Simulation summary

Compound, System, Functional, Remark, net Rh GPC at 200 °C [atoms/nm²], net Rh GPC at 300 °C [atoms/nm²], net Rh GPC at 400 °C [atoms/nm²]
"thermal ALD of Rh on Rh(211) from RhCp(CO)2, then O2, then H2", "doses: 10 Pa for 2 s then 100 Pa for 10 s then 100 Pa for 10 s, with 5 s purges", a mean-field microkinetic model on r²SCAN+rVV10//rev-vdW-DF2 (worse than guessing on published processes), "this model missed its lab check; every site acts as a step edge in the model; the precursor already loosens a ligand as it lands; the model has no sink for the precursor's carbon, so any that stays limits growth; saturation is unsure, as dense layers rebuild the surface; the slab's lower magnetic state isn't used; self-limited growth", 1.6, 3.8, 3.7